{"formula": "AgBiSnS4", "sg": "Imma", "case": "Sb substituting for Sn, 1 in 4", "xc": "PBEsol+D3(BJ)", "remark": "doubtful: it includes the strain energy of another functional's geometry", "substitution energy [eV]": 0.97}